Calculated properties

We ran r²SCAN on V on Si's site at the 90° Shockley partial in Si (Fd-3m) (Burgers vector 1/6⟨112⟩, line along ⟨110⟩, glide plane (111), core structure: glide set, with the single-period reconstruction, one defect per 15.4 Å of line) and found that its shortest interatomic distance from V in the bulk crystal (charge state -1) is 2.43 angstrom, its Löwdin partial charge of V in the bulk for the -1 charge state is 0.72 e and its Hirshfeld moment on the V atom in the bulk crystal (q = -1) is 1.90 Bohr magnetons.